DFT results

With r2SCAN, we obtain for tetragonal GaCuSrN (space group #129) (remark: doubtful) a D(E) averaged from about 0.2 eV below to about 0.2 eV above EF of 0.278 states/eV per atom. With MN12-SX, we obtain for tetragonal MgCs2Cl4 (space group #139) (lattice parameters set to Cs2CdCl4 values) a theoretical bandgap of 5.15 eV. Calculations on cubic GaFeSi (space group #216) with PET-OMat-S (machine-learned potential) yield a longitudinal sound velocity vl (polycrystalline) of 5.430 km s⁻¹, an isotropic aggregate VS of 2.481 km s⁻¹ and a θD from the mean sound velocity of 344.0 K. Calculations on hexagonal Mo3VN4 (space group #187) (+1.2% [0001]/[1-100] shear strain) with r2SCAN yield a room-temperature resistivity of 29.6 μΩ-cm. Calculations on orthorhombic Sc3SiTe2 (space group #71) with PET-OMAD-S (machine-learned potential) yield an arithmetic mean of the Voigt and Reuss shear moduli of 47.36 GPa, a Hill Young's modulus EH of 116.1 GPa, an isotropic Poisson ratio (VRH) of 0.226, a longitudinal sound velocity vl (polycrystalline) of 5.147 km s⁻¹, an isotropic aggregate VS of 3.062 km s⁻¹ and a θD from the mean sound velocity of 355.4 K. Calculations on Ca2CdZnSe4 (space group Amm2) with PBEsol yield an εs of 8.7. With PET-OMat-S (machine-learned potential), we obtain for orthorhombic Zn2Pt4ScYSr2 (space group #21) (remark: without LO-TO splitting) a top zone-centre optical mode of 227 cm-1. Calculations on calcite CaCO3 (space group R-3c) with BLYP yield a formation energy per atom of -2.38 eV per atom. When it is measured, the formation enthalpy is -1206.9 kJ/mol, or -2.5017 eV/atom (298 K). With r2SCANh, we obtain for tetragonal Zn3S2Te (space group #119) (+3.6% (001) biaxial strain) a theoretical lowest direct bandgap of 2.278 eV. With PET-OMat-S (machine-learned potential), we obtain for orthorhombic InNi5 (space group #65) a compression modulus of 169 GPa. Calculations on rhombohedral Sn2CdMg2Te5 (space group #160) with PBEsol (remark: doubtful) yield a one-third of the trace of the high-frequency dielectric tensor of 9.421 and a polarization-averaged long-wavelength refractive index of 3.069. With vdW-DF, we obtain for GeSiO4 (space group Cmmm) a volume per atom of 9.2 Å³ per atom. Calculations on PbHg2ZnS4 (space group I-42m) with HSE06 yield a formation energy per atom of -0.43 eV per atom. Calculations on tetragonal TiScMg (space group #129) (lattice parameters set to MgScZr values) with HSE06 yield a theoretical bandgap of 0.00 eV. With MACE-MPA-0 (machine-learned potential), we obtain for tetragonal InSrBa2C (space group #123) (remark: doubtful: the cell is unstable against strain in DFT) an elastic stiffness coefficient c44 of 17.09 GPa, an isotropic Poisson ratio (VRH) of 0.249, a longitudinal sound velocity vl (polycrystalline) of 3.076 km s⁻¹, an isotropic aggregate VS of 1.777 km s⁻¹ and a θD from the mean sound velocity of 179.5 K. With HSEsol, we obtain for orthorhombic AgNb5 (space group #65) a D(E) averaged from about 0.2 eV below to about 0.2 eV above EF of 0.742 states/eV per atom. With HSE06, we obtain for tetragonal GaCs4Br5 (space group #79) (remark: without LO-TO splitting) a top zone-centre optical mode of 129 cm-1. With PBEsol, we obtain for monoclinic TiW2Ta (space group #6) (remark: without LO-TO splitting) a top zone-centre optical mode of 255 cm-1. Calculations on tetragonal ZnLiRbSe2 (space group #119) with TASK yield a theoretical bandgap of 3.60 eV. Calculations on HfZrNbTe6 (space group P3m1) (+1.6% biaxial strain in the (0001) plane) with r2SCAN+rVV10 yield a theoretical bandgap of 0.00 eV. Calculations on monoclinic HgCd2SeTe2 (space group #8) (+3.38% [001]/[010] shear strain) with Stillinger-Weber (force field) (remark: without LO-TO splitting) yield a top zone-centre optical mode of 233 cm-1. Calculations on YCdNS (space group R-3m) with LDA yield a theoretical bandgap of 0.66 eV. Calculations on GeSiC2 (space group P-4m2) (+1.2% biaxial strain in the (001) plane) with r2SCAN yield a strain perpendicular to the (001) plane of -0.807 %. With MACE-MPA-0 (machine-learned potential), we obtain for orthorhombic GaInW2O8 (space group #44) (at 4.5 GPa) a volume per atom of 11.7 Å³ per atom.